First-principles data

compound  case  functional  result
POF3 on Rh(100)  -  rev-vdW-DF2  ΔZPE of adsorption -0.03 eV; total net Bader charge summed over the adsorbate atoms -0.74 e; ΔΦ upon adsorption (1 adsorbate per 1.16 nm²) 0.65 eV; highest adsorbate normal-mode frequency (harmonic approximation) 776 cm⁻¹
BF3 adsorbed on Pt(111)  -  rev-vdW-DF2  ΔZPE of adsorption 0.01 eV; total net Bader charge summed over the adsorbate atoms -0.04 e; ΔΦ upon adsorption (1 adsorbate per 1.29 nm²) -0.04 eV; highest adsorbate normal-mode frequency (harmonic approximation) 1390 cm⁻¹
Hdmap adsorbed on Al-terminated NiAl(100)  Hdmap: 1-dimethylamino-2-propanol  rev-vdW-DF2  ΔZPE of adsorption 0.04 eV; total net Bader charge summed over the adsorbate atoms -0.36 e; ΔΦ upon adsorption (1 adsorbate per 1.0 nm²) -1.56 eV; highest adsorbate normal-mode frequency (harmonic approximation) 3117 cm⁻¹
AlH2(CH2CHCH2) surface species on a Ni2Al3(10-11) slab with aluminum termination  -  rev-vdW-DF2  ΔZPE of adsorption 0.03 eV; total net Bader charge summed over the adsorbate atoms -1.72 e; ΔΦ upon adsorption (1 adsorbate per 1.21 nm²) 0.15 eV; highest adsorbate normal-mode frequency (harmonic approximation) 2983 cm⁻¹
Al(acac)(CH3)2/Cu(111)  acac: acetylacetonate  rev-vdW-DF2  ΔZPE of adsorption -0.01 eV; total net Bader charge summed over the adsorbate atoms 0.01 e; ΔΦ upon adsorption (1 adsorbate per 1.41 nm²) -0.27 eV; highest adsorbate normal-mode frequency (harmonic approximation) 3111 cm⁻¹